| Compound | Case | Functional | Remark | Quadrupole coupling C_Q of ¹⁷O [MHz] |
|---|---|---|---|---|
| amorphous InGaZnO₄ generated with a cooling rate of 270 K/ps | O atom (bonded to 3 In and 1 Zn; 2.46 Å from the defect) at an O vacancy holding one H (charge -1; as H on metal; the missing O was bonded to 1 In, 1 Ga and 2 Zn; nearest metals Zn at 1.7 Å, Zn at 1.8 Å, Ga at 1.8 Å, In at 2.6 Å and Zn at 3.3 Å) | HSE06 on r2SCAN geometries | such values missed their lab check; a learned potential made the glass; it may ionize in a larger cell; metals trap two of the electrons, and in HSE06 such forms are almost never as stable as charge +1; the sign means little, as η is near 1 | -2.70 |